- AlAs, C migration by the interstitial mechanism, zinc-blende, charge 0, unpaired electrons: 2: r2SCAN meta-GGA (remark: The search reached its limit of time before it had tried every likely hop, so a lower path is likelier than usual; If the spin changes on the way, to 0 unpaired electrons, the barrier in r2SCAN could be as low as 0.93 eV; If the spin changes on the way, to 0 unpaired electrons, the barrier in HSE06 could be as low as 0.80 eV) migration energy E$_{m}$ for 3D transport 1.47 eV